First-principles data

- antipolar orthorhombic (Pbca) ZrO2 with Gd on 6.25% of the cation sites and compensating vacancies on 1.56% of the O sites, clamped to the polar phase's (001) plane at +1% biaxial strain, in its own lowest orientation, one quasi-random Zr30Gd2O63 cell: PBEsol (remark: not checked against measurements) energy relative to the polar Pca21 film -9.2 meV per formula unit
- beta-trisilicon tetranitride [P6₃/m], silicon-on-nitrogen antisite neighboring a vacant nitrogen site, charge -2, on the N site with 3 Si at 1.73 to 1.74 Å: r2SCAN Bader charge of Si (one atom 0.7 Å from the defect's centre) 0.90 e, Bader charge of Si (one atom 1.5 Å from the defect's centre) 1.04 e, Bader charge of Si (one atom 2.2 Å from the defect's centre) 1.80 e, Bader charge of Si (one atom 2.3 Å from the defect's centre) 1.86 e, Bader charge of Si (one atom 2.7 Å from the defect's centre) 1.78 e, Bader charge of N (one atom 2.7 Å from the defect's centre) -2.31 e
- C diffusion along the Σ5 (001) twist grain boundary in fcc Rh: RPBE (remark: the same calculation in r2SCAN missed its lab check) migration barrier of the interstitial C (along [310]) 1.12 eV
- an isolated pair of neutral Ti and Os atoms, lowest electronic state found, relative to the separate atoms: scalar-relativistic Hartree-Fock (remark: not checked against measurements; lacks spin-orbit coupling, which matters here) interaction energy (1 Å apart) 133.6 eV, interaction energy (1.1 Å apart) 80.63 eV, interaction energy (1.2 Å apart) 48.51 eV, interaction energy (1.3 Å apart) 28.85 eV, interaction energy (1.4 Å apart) 17.13 eV, interaction energy (1.5 Å apart) 10.49 eV
- melt-quenched amorphous InGaZnO₄ (quench rate 3 K/ps), Zn atom (with a share of the trapped electrons; neighbours O at 2.08, 2.09 and 2.12 Å; nearest metal Ga at 2.38 Å; 4.52 Å from the defect) at interstitial H (charge -1; as a hydroxyl; nearest metals Zn at 2.5 Å, Ga at 2.7 Å, Ga at 2.8 Å, Zn at 2.8 Å and In at 2.9 Å): HSE06 on r2SCAN geometries (remark: such values missed their lab check; a learned potential made the glass; metals trap two of the electrons, and in HSE06 such forms are almost never as stable as charge +1) quadrupole coupling C_Q of ⁶⁷Zn -21.1 MHz, field-gradient asymmetry η 0.77
- gas-phase dissociative ionization e⁻ + BBr3(NCMe) → BBr3 + MeCN⁺ + 2 e⁻, NCMe: acetonitrile: r2SCAN-D4//ωB97X-D3(BJ) (remark: not checked against measurements) thermochemical threshold energy at 0 K 12.17 eV
- non-crystalline In–Ga–Zn oxide with [In]:[Ga]:[Zn] = 1:2:1, Ga atom (bonded to 4 O; 3.50 Å from the defect) at an O vacancy (charge 0; the missing O was bonded to 1 In, 2 Ga and 1 Zn; nearest metals In at 1.4 Å, Ga at 1.8 Å, Zn at 2.5 Å, Ga at 2.5 Å and Ga at 3.5 Å): HSE06 on r2SCAN geometries (remark: such values missed their lab check; a learned potential made the glass; the sign means little, as η is near 1) quadrupole coupling C_Q of ⁷¹Ga -20.0 MHz
- one Cr atom on substrate-free monolayer 1H-WSe₂ with a W-centred vacancy including three of its first-shell Se atoms (cut from the top face), where it lands from above, in a periodic sheet of 77 atoms: HSE06+rVV10 on r2SCAN+rVV10 geometries highest filled level relative to the vacuum (on the atom's side) -5.48 eV, lowest empty level relative to the vacuum (on the atom's side) -4.86 eV
- reaction IrO(EtCp)* → Ir(EtCp)* + O* on Ir(111): rev-vdW-DF2 (remark: this method missed its lab check) activation barrier from the adsorbed reactant 0.47 eV
- rutile phase of TiO₂, (101) film at +2% biaxial strain, space group P1, the ideal rutile cell's axes, single domain at 0 K and fixed strain: r2SCAN+rVV10 with PBEsol's Born charges and ε∞ (remark: this method missed its lab check; its symmetry isn't settled; undoped rutile TiO2 comes out much too soft) lowest principal static permittivity 146, middle principal static permittivity 185, highest principal static permittivity 445
- bare Mo(110) slab, C atom (bonded to 2 H and 2 C; one of 2 alike) of intact adsorbed Ru(EtCp)2, coverage 0.89 per nm²: RPBE ΔSCF on r2SCAN+rVV10 geometries (remark: its lab check passed, but had no case like this; partly dissociated, with a bond stretched by over 18%) core-level C 1s binding energy (from the Fermi level, calibrated to one measured line) 285.47 eV
- aqueous cleavage of the Hf-O bond of Hf(OH)3-OY(OH)2(H2O) (a cluster model of doped or mixed HfO2) by HCl, 3 further explicit waters, etchant at 1 mol/L, its parts already together, a path on which the metal first binds the new group: r2SCAN-D4/SMD//B3LYP-D4 (remark: this method missed its lab check; the metal has fewer neighbors than in many solids, so may react far more easily than its film; the metal may hold too few waters; ωB97M-V's barriers on metals are below measured ones; forms with a further bridge, which can be much lower, were left out) Gibbs energy barrier at 25 °C (largest rise from the reactants or any minimum reached first) 67.2 kJ/mol, log10 of the Eyring rate per bond in s⁻¹ (25 °C, 1 mol/L of preassociated etchant) 1.0
- WO₂Br* dissociation to WO₂* + Br* at the (110) surface of tungsten: r2SCAN+rVV10//rev-vdW-DF2 (remark: this method puts whole depositions too far uphill) reaction energy (each species adsorbed separately) -0.69 eV
- bare wurtzite ZnO(10-10), ordered monolayer of the thiol C18H38S (R-SH → RS* + H*, R = octadecyl, H* on a surface anion), 3.98 molecules per nm², 2 per cell: optB88-vdW on rev-vdW-DF2 geometries (remark: this kind of calculation missed its lab check; such changes were mostly too negative) change in work function on coating (the step in the vacuum level, with no band bending) -0.78 eV
- CH₂N* dissociation to CH₂* + N* at the (0001) surface of ruthenium: harmonic transition-state theory on r2SCAN+rVV10//rev-vdW-DF2 (remark: the same calculation in rev-vdW-DF2 missed its lab check on barriers) log10 of the forward rate constant in s⁻¹ (200 °C) -1.3, log10 of the forward rate constant in s⁻¹ (300 °C) 1.3, log10 of the forward rate constant in s⁻¹ (400 °C) 3.2, log10 of the backward rate constant in s⁻¹ (300 °C, per site at unit coverages) -4.4
- germanium (Ge), substitutional carbon neighboring substitutional antimony, at the measured lattice, charge +1, atom: C with 3 Ge at 2.10 Å and 1 Sb at 2.27 Å, part of the defect: HSE06 ΔSCF on r2SCAN geometries (remark: such values missed their lab check; one k-point can split like atoms by about 0.3 eV) core-level C 1s binding-energy shift (relative to C on Ge's site at charge 0) 0.38 eV